Ba<sub>2</sub>SrCl<sub>6</sub> (space group P-62m) by PBEsol → C<sub>13</sub> 27.28 GPa, C<sub>33</sub> 57.56 GPa, C<sub>44</sub> 20.18 GPa, isotropic Poisson ratio (VRH) 0.307, longitudinal sound speed in the polycrystalline material 4.013 km/s, S-wave velocity of the polycrystalline material 2.119 km/s
WRu2Ir (space group P4/mmm) by PBEsol → C<sub>13</sub> 271.4 GPa, C<sub>33</sub> 518.4 GPa, C<sub>44</sub> 278.1 GPa, intraband plasma frequency ω<sub>p</sub> (isotropic average) 6.298 eV, intraband plasma frequency ω<sub>p</sub> (E ∥ ab) 6.285 eV, c-axis Drude plasma frequency 6.326 eV
ordered InP<sub>0.8</sub>As<sub>0.2</sub> (space group I-4m2) by PBEsol → C<sub>13</sub> 50.97 GPa, C<sub>33</sub> 91.02 GPa, C<sub>44</sub> 41.18 GPa, isotropic Poisson ratio (VRH) 0.292, empirically estimated Vickers hardness 4.687 GPa, longitudinal sound speed in the polycrystalline material 4.623 km/s
BaCd2Sb (space group P4mm) by PBEsol → C<sub>13</sub> 23.76 GPa, C<sub>33</sub> 42.60 GPa, C<sub>44</sub> 8.51 GPa, intraband plasma frequency ω<sub>p</sub> (isotropic average) 3.276 eV, intraband plasma frequency ω<sub>p</sub> (E ∥ ab) 3.327 eV, c-axis Drude plasma frequency 3.173 eV
SrMg<sub>2</sub>SbBi (space group P3m1) by PBEsol → C<sub>13</sub> 21.35 GPa, C<sub>33</sub> 63.90 GPa, C<sub>44</sub> 27.74 GPa, isotropic Poisson ratio (VRH) 0.230, longitudinal sound speed in the polycrystalline material 3.765 km/s, S-wave velocity of the polycrystalline material 2.229 km/s
Mg2Cd2ZnTe5 (space group I-4m2) by PBEsol → C<sub>13</sub> 34.56 GPa, C<sub>33</sub> 52.66 GPa, C<sub>44</sub> 18.82 GPa, isotropic Poisson ratio (VRH) 0.344, longitudinal sound speed in the polycrystalline material 3.454 km/s, S-wave velocity of the polycrystalline material 1.686 km/s
CdPbAs<sub>2</sub> (space group P-4m2) by PBEsol → C<sub>13</sub> 42.08 GPa, C<sub>33</sub> 62.67 GPa, C<sub>44</sub> 24.46 GPa, isotropic Poisson ratio (VRH) 0.341, longitudinal sound speed in the polycrystalline material 3.325 km/s, S-wave velocity of the polycrystalline material 1.632 km/s
YFI2 (space group P63/mmc) by rVV10 → C<sub>13</sub> 11.39 GPa, C<sub>33</sub> 35.48 GPa, C<sub>44</sub> 7.77 GPa, isotropic Poisson ratio (VRH) 0.296